Computed values

| Compound | Case | Functional | Remark | Result |
|---|---|---|---|---|
| vacuum-separated ZrO₂ (101) slab containing 8 cation planes and constructed from the non-centrosymmetric orthorhombic structure (space group Pca2_1) | P ∥ c, 4 H₂O(ads) per face and 1 H⁺ transferred (+ face → − face) per 37 Å² cell | r2SCAN+rVV10 | not checked against measurements; some molecules are loosely bound and turn easily; sensitive to the arrangement of H | vacuum level step across the film (positive-polarization side minus negative-polarization side) 1.29 eV; Δ(E_vac − E_VBM) relative to the bare film (bulk VBM, mean of the two faces) -1.03 eV |
| CH₃CCH on Ru(0001) | - | detailed balance with unit sticking on optB88-vdW//rev-vdW-DF2 | the same calculation in rev-vdW-DF2 missed its lab check on binding energies | log10 of the desorption rate constant in s⁻¹ at 200 °C -13.5; log10 of the desorption rate constant in s⁻¹ at 300 °C -8.2; log10 of the desorption rate constant in s⁻¹ at 400 °C -4.5 |
| CuHF → CuF + H (gas phase) | - | CCSD(T)//ωB97X-D3(BJ) | not checked against measurements | dissociation energy at 0 K 1.81 eV |
| gaseous Ru(allyl)(CO)⁺ | singlet, cation of: (allyl)(carbonyl)ruthenium | ωB97X-D3(BJ) | - | zero-point energy 2.200 eV |